First-principles data

* amorphous InGaZnO4 of low density (5.24 g/cm³), In atom (bonded to 5 O and 1 H; to 5 O without the defect; 2.26 Å from the defect) at an O vacancy holding two H (charge 0; as two H on metals; the missing O was bonded to 1 In, 1 Ga and 1 Zn; nearest metals Ga at 1.7 Å, Zn at 1.8 Å, In at 2.7 Å, Zn at 2.8 Å and In at 3.5 Å): HSE06 on r²SCAN geometries (remark: such values missed their lab check, which had only other elements; a learned potential made the glass) quadrupole coupling constant C_Q of ¹¹⁵In 234 MHz